At the PBE level, ZrTiS4 (Cmmm) (remark: doubtful: it includes the strain energy of another functional's geometry) shows a formation energy of -1.28 eV atom⁻¹.